DFT results

Within DFT (r2SCAN), Pd₂AuZn (space group P4/mmm) is found to have an E_f of -0.36 eV per atom.
SrMg2Ge2 (space group I4/mmm) was studied in DFT (PBEsol), where its E_f equals -0.48 eV per atom.
Within PET-OMAD-S (machine-learned potential), PdAg2Se (space group Cmcm) is found to have an E_f of -0.10 eV per atom.
Within DFT (r2SCAN), Pd₃CuAgSb (space group Pmma) (2/2 superlattice) is found to have an E_f of -0.22 eV per atom.
TiTaMoCo (space group Imm2) was studied in DFT (PBEsol), where its E_f equals -0.09 eV per atom.
Within AM05, Pd₂NiPtSi₂ (space group P2₁/m) (2/2 superlattice) (remark: doubtful: it includes the strain energy of another functional's geometry) is found to have an E_f of -0.73 eV per atom.
FeRuN₄ (space group P2/m) (1/1 superlattice) was studied in PET-OMat-S (machine-learned potential), where its E_f equals 0.21 eV per atom.
Within DFT (PBEsol), CrCu₂In (space group Fm3̄m) is found to have an E_f of 0.22 eV per atom.
HfAg (space group P4/nmm) was studied in RPA@r²SCAN, where its E_f equals -0.09 eV per atom.
K₂InGaS₄ (space group C2) (1/1 superlattice) was studied in DFT (r2SCAN), where its E_f equals -1.11 eV per atom.
Au₃GaSe₄ (space group I4̄2m) was studied in DFT (r2SCAN), where its E_f equals -0.13 eV per atom.
Mn₂Co₂Pt₂AlGa (space group P4̄m2) (1/1 superlattice) was studied in mBEEF (remark: doubtful: it includes the strain energy of another functional's geometry), where its E_f equals -0.73 eV per atom.
Within DFT (r2SCAN), Sc2Fe2CoAl (space group C2/m) (remark: doubtful: it includes the strain energy of another functional's geometry) is found to have an E_f of -0.31 eV per atom.
Au2Cu (space group Cmcm) was studied in mBEEF (remark: doubtful: it includes the strain energy of another functional's geometry), where its E_f equals -0.07 eV per atom.
Within DFT (PBEsol), Sc3Bi2Te (space group P-3m1) is found to have an E_f of -0.89 eV per atom.
Within DFT (r2SCAN), NaCuMnTeSe (space group P3m1) (2 + 2 superlattice) is found to have an E_f of -0.71 eV per atom.